First-principles data

With r²SCAN with HSE06's shift, we obtain for Ge14Sb6Te68Se12 glass (remark: a learned potential made the glass) a n(1550 nm) of 4.186.
With r²SCAN+rVV10, we obtain for Sb37Se47S16 glass (remark: a learned potential made the glass) a volumetric mass density of 4.938 g/cm³, a Young modulus of 20.3 GPa, an average distance between bonded atoms of 2.594 Å and a formation energy of -0.167 eV/atom.
With r²SCAN+rVV10, we obtain for (HfO2)0.78(Ta2O5)0.22 glass (remark: a learned potential made the glass) a volumetric mass density of 9.081 g/cm³, a Young modulus of 135 GPa, a mean number of nearest neighbours around a cation of 6.31, an average distance between bonded atoms of 2.068 Å and a formation energy of -3.46 eV/atom.
With r²SCAN with HSE06's shift, we obtain for (Ta2O5)0.613(SiO2)0.387 glass (remark: a learned potential made the glass) a calculated E_Tauc of 4.87 eV and a n(633 nm) of 1.924.
With r²SCAN with HSE06's shift, we obtain for Ge46Se54 glass (remark: a learned potential made the glass) a n(1550 nm) of 3.216.
Calculations on B76H24 glass (at.%, ρ = 1.791 g/cm³) with r²SCAN+rVV10 (remark: a learned potential made the glass) yield a Young modulus of 172 GPa, an average number of nearest neighbors per atom of 5.99, an average distance between bonded atoms of 1.793 Å, a formation energy of 0.124 eV/atom and a hydrostatic stress (compression positive) of -1.9 GPa.
Calculations on Sb41Te59 glass with r²SCAN with HSE06's shift (remark: a learned potential made the glass; this method failed a lab check: Tauc gap, between like materials) yield a calculated E_Tauc of 0.662 eV.
Calculations on (HfO2)0.655(Al2O3)0.212(BaO)0.133 glass with r²SCAN+rVV10 (remark: a learned potential made the glass) yield a volumetric mass density of 7.001 g/cm³, a Young modulus of 118 GPa, a mean number of nearest neighbours around a cation of 5.87, an average distance between bonded atoms of 2.132 Å and a formation energy of -3.52 eV/atom.